Simulation summary

Within r2SCAN, Cd4HgSSe4 (space group R3m, no. 160) is found to have a computed energy band gap of 0.47 eV.
In experiments on unstrained AlAs (F-43m), the band gap is 2.2 eV (0 K). WZ AlAs (+1% strain applied along the [0001] axis) was studied in GW (G0W0@PBE), where its computed energy band gap equals 2.24 eV.
Within PET-OMAD-S (machine-learned potential), CsPbI3 (space group Cmcm) (+0.8% biaxial strain in the (001) plane) is found to have an E(ε) − E(0) of 0.317 meV per atom and a mean in-plane stress (negative in compression) of 0.139 GPa.
Within mBEEF, CsFeSb (space group P4/nmm) (at 8 GPa) is found to have a magnetization M of 0.00 μB/atom.
Hg3Cd2S2Se3 (space group Cm, no. 8) ((100)-plane biaxial strain: -2.4%) was studied in HSE06, where its computed energy band gap equals 0.60 eV.
Al2Sr3O6 (space group I4/mmm, no. 139) (+2.4% biaxial strain in (100), no Poisson relaxation) was studied in MS0, where its mh* (harmonic average over directions) equals 1.121 mₑ.
Within r2SCAN, Sn2BiKO6 (space group R3, no. 146) is found to have a computed energy band gap of 2.46 eV.
SnNa2MgS4 (space group I-4, no. 82) (at the lattice parameters of MgNa2SnSe4) was studied in LDA, where its CBM effective mass equals 0.29 mₑ.